amorphous indium silicon tin tungsten oxide (Si/(In+Si+Sn+W) = 0.28, Sn/(In+Si+Sn+W) = 0.15, W/(In+Si+Sn+W) = 0.12) by r2SCAN meta-GGA (remark: a learned potential made the glass) -> ε(0) 12.2
amorphous tantalum silicon niobium oxide (Si/(Ta+Si+Nb) = 0.26, Nb/(Ta+Si+Nb) = 0.08) by r2SCAN+rVV10 (remark: a learned potential made the glass) -> mass density 5.942 g cm⁻³, tensile modulus 83.0 GPa, avg. CN of cations 5.07, average bond distance 1.872 Å, formation energy per atom (E_form) -2.98 eV per atom
amorphous Si45C39N16 at 2.355 g/cm³ by r2SCAN+rVV10 (remark: a learned potential made the glass) -> tensile modulus 190 GPa, average bond distance 1.858 Å, formation energy per atom (E_form) 0.0473 eV per atom, p -7.5 GPa
a-Ge–As–Se (11 at.% Ge, 8 at.% As and 81 at.% Se) by r2SCAN+rVV10 (remark: a learned potential made the glass) -> mass density 4.264 g cm⁻³, tensile modulus 13.3 GPa, average CN 2.30, average bond distance 2.383 Å, formation energy per atom (E_form) -0.0330 eV per atom
amorphous silicon germanium niobium oxide (Ge/(Si+Ge+Nb) = 0.26, Nb/(Si+Ge+Nb) = 0.11) by r2SCAN with HSE06's shift (remark: a learned potential made the glass) -> theoretical Eg (Tauc) 5.18 eV, refractive index at 633 nm 1.555
amorphous silicon barium oxide (Ba/(Si+Ba) = 0.34) by r2SCAN meta-GGA (remark: a learned potential made the glass) -> ε(0) 8.33
amorphous Si86Zr14 oxynitride with 27% N by r2SCAN with HSE06's shift (remark: a learned potential made the glass) -> theoretical Eg (Tauc) 4.60 eV, refractive index at 633 nm 1.750
a-SiMgBON (34.6 at.% Si, 5.6 at.% Mg, 3 at.% B, 11.9 at.% O and 44.9 at.% N) by r2SCAN meta-GGA (remark: a learned potential made the glass) -> ε(0) 8.62
a-Ge–Te–Se (45 at.% Ge, 17 at.% Te and 38 at.% Se) by r2SCAN meta-GGA (remark: a learned potential made the glass) -> ε(0) 21.1
amorphous B53Ca31Si16 oxide by r2SCAN with HSE06's shift (remark: a learned potential made the glass) -> theoretical Eg (Tauc) 6.77 eV, refractive index at 633 nm 1.589
a-Si–Sb–Te (39 at.% Si, 10 at.% Sb and 51 at.% Te) by r2SCAN+rVV10 (remark: a learned potential made the glass) -> mass density 4.398 g cm⁻³, tensile modulus 23.2 GPa, average CN 2.88, average bond distance 2.548 Å, formation energy per atom (E_form) 0.0476 eV per atom
amorphous Y49Hf28Ta23 oxide by r2SCAN+rVV10 (remark: a learned potential made the glass) -> mass density 7.221 g cm⁻³, tensile modulus 121 GPa, avg. CN of cations 6.45, average bond distance 2.193 Å, formation energy per atom (E_form) -3.65 eV per atom
amorphous indium aluminum tin oxide (Al/(In+Al+Sn) = 0.24, Sn/(In+Al+Sn) = 0.14) by r2SCAN+rVV10 (remark: a learned potential made the glass) -> mass density 6.094 g cm⁻³, tensile modulus 114 GPa, avg. CN of cations 5.39, average bond distance 2.070 Å, formation energy per atom (E_form) -2.12 eV per atom
amorphous La69Hf26Zr5 oxide by r2SCAN with HSE06's shift (remark: a learned potential made the glass) -> theoretical Eg (Tauc) 5.30 eV, refractive index at 633 nm 2.063
amorphous aluminum tantalum silicon oxide (Ta/(Al+Ta+Si) = 0.36, Si/(Al+Ta+Si) = 0.24) by r2SCAN meta-GGA (remark: a learned potential made the glass) -> formation energy per atom (ΔEf) -2.991 eV per atom
Co–Nb–Ta metallic glass (77 at.% Co, 14 at.% Nb and 9 at.% Ta) by r2SCAN meta-GGA (remark: a learned potential made the glass) -> mass density 9.976 g cm⁻³, average CN 12.5, average bond distance 2.611 Å, formation energy per atom (E_form) 0.0646 eV per atom
amorphous Al51Hf33Ti16 oxide by r2SCAN+rVV10 (remark: a learned potential made the glass) -> mass density 5.839 g cm⁻³, tensile modulus 161 GPa, avg. CN of cations 5.47, average bond distance 1.953 Å, formation energy per atom (E_form) -3.41 eV per atom
a-Si₀.₉₃₅N₀.₀₆₅:H (23 at.% H, 2.195 g/cc) by r2SCAN meta-GGA (remark: a learned potential made the glass) -> ε(0) 13.2
amorphous In33Ga29Zn21Sn17 oxide by r2SCAN with HSE06's shift (remark: a learned potential made the glass) -> refractive index at 633 nm 2.037
amorphous zinc gallium tungsten oxide (Ga/(Zn+Ga+W) = 0.29, W/(Zn+Ga+W) = 0.15) by r2SCAN with HSE06's shift (remark: a learned potential made the glass) -> theoretical Eg (Tauc) 3.65 eV, refractive index at 633 nm 1.983
amorphous Si42Al30B28 oxide by r2SCAN+rVV10 (remark: a learned potential made the glass) -> mass density 2.351 g cm⁻³, tensile modulus 69.0 GPa, avg. CN of cations 3.85, average bond distance 1.620 Å, formation energy per atom (E_form) -2.88 eV per atom
amorphous Sn58Ge28In14 oxide by r2SCAN with HSE06's shift (remark: a learned potential made the glass) -> refractive index at 633 nm 2.000
amorphous Ga30Si11Te59 by r2SCAN meta-GGA (remark: a learned potential made the glass) -> ε(0) 12.9
a-SiBaAlON (22.2 at.% Si, 12.3 at.% Ba, 5.2 at.% Al, 51.9 at.% O and 8.4 at.% N) by r2SCAN+rVV10 (remark: a learned potential made the glass) -> mass density 3.737 g cm⁻³, tensile modulus 69.4 GPa, avg. CN of cations 5.18, average bond distance 2.220 Å, formation energy per atom (E_form) -2.87 eV per atom
amorphous Al63Zr37 oxynitride with 41% N by r2SCAN meta-GGA (remark: a learned potential made the glass) -> ε(0) 15.8
amorphous tantalum titanium germanium zirconium oxide (Ti/(Ta+Ti+Ge+Zr) = 0.19, Ge/(Ta+Ti+Ge+Zr) = 0.17, Zr/(Ta+Ti+Ge+Zr) = 0.11) by r2SCAN meta-GGA (remark: a learned potential made the glass) -> ε(0) 17.3
amorphous aluminum hafnium titanium oxide (Hf/(Al+Hf+Ti) = 0.19, Ti/(Al+Hf+Ti) = 0.11) by r2SCAN with HSE06's shift (remark: a learned potential made the glass) -> theoretical Eg (Tauc) 4.58 eV, refractive index at 633 nm 1.843
amorphous tin gallium aluminum oxide (Ga/(Sn+Ga+Al) = 0.29, Al/(Sn+Ga+Al) = 0.16) by r2SCAN+rVV10 (remark: a learned potential made the glass) -> mass density 5.812 g cm⁻³, tensile modulus 133 GPa, avg. CN of cations 5.35, average bond distance 1.991 Å, formation energy per atom (E_form) -2.01 eV per atom
a-Ge–As–Te–Se (47 at.% Ge, 14 at.% As, 31 at.% Te and 8 at.% Se) by r2SCAN with HSE06's shift (remark: a learned potential made the glass; this method failed a lab check: Tauc gap, between like materials) -> theoretical Eg (Tauc) 0.464 eV
amorphous Co82B13W5 by r2SCAN meta-GGA (remark: a learned potential made the glass) -> mass density 9.382 g cm⁻³, average CN 12.3, average bond distance 2.451 Å, formation energy per atom (E_form) 0.0987 eV per atom
a-Ge–Sb–Te–Se (25 at.% Ge, 34 at.% Sb, 7 at.% Te and 34 at.% Se) by r2SCAN+rVV10 (remark: a learned potential made the glass) -> mass density 5.368 g cm⁻³, tensile modulus 29.2 GPa, average CN 2.95, average bond distance 2.645 Å, formation energy per atom (E_form) -0.0461 eV per atom
amorphous hafnium lanthanum oxide (La/(Hf+La) = 0.46) by r2SCAN+rVV10 (remark: a learned potential made the glass) -> mass density 7.796 g cm⁻³, tensile modulus 109 GPa, avg. CN of cations 6.53, average bond distance 2.299 Å, formation energy per atom (E_form) -3.76 eV per atom